Simulation summary

With r2SCAN-D4//ωB97X-D3(BJ), we obtain for the formation of the SnF2⁺/OH⁻ ion pair in electron collisions with free SnF2(OH) molecules (remark: not checked against measurements) a thermochemical threshold at 0 K of 10.99 eV.
Calculations on a suspended 6-cation-layer-thick TiO2 membrane cut parallel to the (001) plane of anatase (I41/amd) (2×2 supercell, 8 H2O adsorbed on each surface per 57 Å² cell) with r2SCAN+rVV10 (remark: not checked against measurements) yield an average surface M–O_2c bond length of 1.84 Å, an average Bader charge on surface O atoms bonded to 2 cations of -1.11 e, an average surface M–O_3c bond length of 1.97 Å, an average Bader charge on surface O atoms bonded to 3 cations of -1.19 e, an average bond length d_avg between surface OH and its 1 coordinating cation of 1.94 Å and a mean Bader charge of surface μ_1-OH of -0.64 e.